Calculated properties

Compound & Space group & System & Functional & Remark & Result \\
\hline
Mo1 Te8 Ti1 W2 & #1 & neutral missing W atom (VW), supercell of 24 atoms & r2SCAN+rVV10 & - & mean outward NN displacement Δr around the defect -0.053 Å; max. displacement of host atoms 0.157 Å \\
Au3 Ga6 Sr2 & #157 & neutral missing Au atom (VAu), supercell of 33 atoms & DFT-r2SCAN & - & mean outward NN displacement Δr around the defect -0.143 Å; max. displacement of host atoms 0.453 Å \\
quadruple perovskite YCr$_4$Cu$_3$O$_{12}$ & - & neutral missing Cr atom (VCr), supercell of 40 atoms & DFT-r2SCAN & doubtful & mean outward NN displacement Δr around the defect 0.187 Å; max. displacement of host atoms 0.221 Å \\
Se3 Sn2 & #166 & neutral missing Se atom (VSe) (3-fold site), supercell of 35 atoms & r2SCAN+D3(BJ) & - & mean outward NN displacement Δr around the defect -0.199 Å; max. displacement of host atoms 0.204 Å \\
Ta2Pt9Ag & P4/mmm & neutral Pt vacancy (site 4 of 4), 24-atom cell & DFT-r2SCAN & - & mean outward NN displacement Δr around the defect -0.043 Å; max. displacement of host atoms 0.178 Å \\
Ba2VPO7 & Cm & neutral O vacancy (site 1 of 5), 33-atom cell & DFT-HSE06 & - & mean outward NN displacement Δr around the defect 0.296 Å; max. displacement of host atoms 0.314 Å \\
Al1 Co2 Mo1 & #123 & neutral missing Mo atom (VMo), supercell of 32 atoms & DFT-r2SCAN & - & mean outward NN displacement Δr around the defect -0.044 Å; max. displacement of host atoms 0.086 Å \\
SrRhGe2Si & I4mm & neutral Si vacancy, 45-atom cell & DFT-r2SCAN & - & mean outward NN displacement Δr around the defect 0.207 Å; max. displacement of host atoms 0.207 Å \\
Cu1 Mg7 O8 & #123 & neutral Mg on the Cu site (MgCu), supercell of 64 atoms & DFT-r2SCAN & - & mean outward NN displacement Δr around the defect -0.031 Å; max. displacement of host atoms 0.071 Å \\
Mg5 Sr1 Zn2 & #71 & neutral missing Zn atom (VZn), supercell of 24 atoms & DFT-r2SCAN & - & mean outward NN displacement Δr around the defect -0.035 Å; max. displacement of host atoms 0.157 Å \\
Mg5 Sc4 & #139 & neutral missing Mg atom (VMg) (next to 8 Mg and 4 Sc), supercell of 27 atoms & DFT-r2SCAN & - & mean outward NN displacement Δr around the defect 0.002 Å; max. displacement of host atoms 0.054 Å \\
Ag1 Cu4 Ga3 Y2 & #115 & neutral Ga on the Y site (GaY), supercell of 30 atoms & DFT-r2SCAN & - & mean outward NN displacement Δr around the defect 0.013 Å; max. displacement of host atoms 0.192 Å \\
O3 Pb1 Zr1 & #14 & neutral missing O atom (VO) (next to 3 Zr), supercell of 40 atoms & DFT-HSE06 & - & mean outward NN displacement Δr around the defect 0.169 Å; max. displacement of host atoms 0.622 Å \\
Co2 Pt1 Ti1 & #123 & neutral missing Ti atom (VTi), supercell of 32 atoms & DFT-r2SCAN & - & mean outward NN displacement Δr around the defect -0.065 Å; max. displacement of host atoms 0.079 Å \\
Al4 Co2 Cu1 Ru1 & #123 & neutral missing Co atom (VCo) (site 1 of 2), supercell of 32 atoms & DFT-r2SCAN & - & mean outward NN displacement Δr around the defect 0.000 Å; max. displacement of host atoms 0.061 Å \\
Fe2 Ga2 Hf1 Ir2 Ti1 & #115 & neutral missing Ti atom (VTi), supercell of 32 atoms & DFT-PBEsol & - & mean outward NN displacement Δr around the defect -0.061 Å; max. displacement of host atoms 0.119 Å \\
C1 Hf2 Ru6 & #225 & neutral missing Ru atom (VRu), supercell of 36 atoms & DFT-r2SCAN & - & mean outward NN displacement Δr around the defect 0.032 Å; max. displacement of host atoms 0.032 Å \\
Ti2Ir2In & P4/mbm & neutral In-on-Ir antisite, 40-atom cell & DFT-r2SCAN & - & mean outward NN displacement Δr around the defect 0.093 Å; max. displacement of host atoms 0.195 Å \\
CsRbHgTe & F-43m & neutral Rb-on-Cs antisite, 32-atom cell & DFT-HSE06 & - & mean outward NN displacement Δr around the defect -0.084 Å; max. displacement of host atoms 0.097 Å \\
Co3 Sc2 Zr1 & #164 & neutral missing Sc atom (VSc) (site 1 of 3), supercell of 36 atoms & DFT-r2SCAN & - & mean outward NN displacement Δr around the defect 0.143 Å; max. displacement of host atoms 0.193 Å \\
Ta3Mo3C4 & P4mm & neutral Ta vacancy (site 1 of 3), 40-atom cell & DFT-r2SCAN & - & mean outward NN displacement Δr around the defect 0.047 Å; max. displacement of host atoms 0.360 Å \\
B2 Cr1 O6 Zn1 & #148 & neutral Zn on the Cr site (ZnCr), supercell of 40 atoms & DFT-r2SCAN & - & mean outward NN displacement Δr around the defect 0.124 Å; max. displacement of host atoms 0.139 Å \\
C1 Hf8 N7 & #10 & neutral missing N atom (VN) (site 3 of 5), supercell of 32 atoms & DFT-r2SCAN & - & mean outward NN displacement Δr around the defect 0.051 Å; max. displacement of host atoms 0.065 Å \\
Co1 Fe3 Ni3 Pt1 & #69 & neutral missing Pt atom (VPt), supercell of 32 atoms & DFT-PBEsol & - & mean outward NN displacement Δr around the defect -0.065 Å; max. displacement of host atoms 0.094 Å \\
Mo1 S1 Te3 W1 & #156 & neutral missing W atom (VW) (next to 3 S and 3 Te), supercell of 48 atoms & r2SCAN+rVV10 & - & mean outward NN displacement Δr around the defect 0.014 Å; max. displacement of host atoms 0.402 Å \\
Al1 Nb1 Ni2 & #194 & neutral missing Al atom (VAl), supercell of 32 atoms & DFT-r2SCAN & - & mean outward NN displacement Δr around the defect -0.041 Å; max. displacement of host atoms 0.042 Å \\
Cu2 O4 Zn1 & #160 & neutral missing O atom (VO) (site 1 of 4), supercell of 28 atoms & DFT-r2SCAN & - & mean outward NN displacement Δr around the defect 0.168 Å; max. displacement of host atoms 0.508 Å \\
As3 Ca1 Sr1 Zn2 & #2 & neutral missing Ca atom (VCa), supercell of 28 atoms & DFT-r2SCAN & - & mean outward NN displacement Δr around the defect 0.013 Å; max. displacement of host atoms 0.190 Å \\
Ge2 La1 Nb1 O8 & #82 & neutral missing Nb atom (VNb), supercell of 60 atoms & DFT-r2SCAN & - & mean outward NN displacement Δr around the defect 0.616 Å; max. displacement of host atoms 1.174 Å \\
Ba2 O6 Pr1 Sb1 & #148 & neutral missing Pr atom (VPr), supercell of 40 atoms & DFT-PBEsol & - & mean outward NN displacement Δr around the defect 0.048 Å; max. displacement of host atoms 0.282 Å \\
ordered Ge$_{0.125}$Si$_{0.875}$ & #160 & neutral missing Si atom (VSi) (site 7 of 14), supercell of 48 atoms & DFT-r2SCAN & doubtful: a label or description may not fit the structure that was computed & mean outward NN displacement Δr around the defect -0.576 Å \\
Al2 C2 Hf1 V3 & #156 & neutral missing C atom (Va$_\text{C}$) (next to 3 Hf and 3 V), supercell of 32 atoms & DFT-r2SCAN & - & mean outward NN displacement Δr around the defect 0.050 Å; max. displacement of host atoms 0.072 Å \\